Simulation summary

1. scheelite-type SrMoO₄, substitutional vanadium on the Sr site, 1-in-8 replacement: vdW-DF-cx calculated E_LUMO − E_HOMO 0.723 eV
2. GaAlPSb [P4̄m2, #115], neutral P antisite on the Ga site, 32 atoms per supercell: HSE06 calculated E_LUMO − E_HOMO 0.000 eV
3. zinc-blende InAs [F-43m], Au substituting for In, 1 in 16: vdW-DF3-opt2 calculated E_LUMO − E_HOMO 0.000 eV
4. Si₈C₇Ge [F4̄3m, #216], substitutional P on the C site (site 2 of 2), 1-in-28 replacement: HSE06 (remark: doubtful: the moment doesn't fit the electron count, so bands are partly filled on this k-mesh) calculated E_LUMO − E_HOMO 0.000 eV, net spin magnetisation per cell 0.750 μ_B, max. atomic spin moment ms 0.006 μ_B
5. ferroelectric RbH2PO4 [Fdd2], N substituting for O (next to 1 H and 1 P), 1 in 16: DD-r2SCANH calculated E_LUMO − E_HOMO 7.102 eV, net spin magnetisation per cell 1 μ_B, max. atomic spin moment ms 0.309 μ_B
6. Mg2TeCl2 [R-3m], Sb substituting for Te, 1 in 7: HSE06+D3(BJ) calculated E_LUMO − E_HOMO 0.000 eV
7. Y₃RuO₆ [R3̄, #148], neutral Y antisite on the Ru site (site 1 of 2), 40 atoms per supercell: r2SCAN0 calculated E_LUMO − E_HOMO 0.000 eV, net spin magnetisation per cell 3 μ_B, max. atomic spin moment ms 1.285 μ_B
8. GaAl₃P₃Sb [P3m1, #156], substitutional Zn on the Ga site, 1-in-4 replacement: HSE06 calculated E_LUMO − E_HOMO 0.000 eV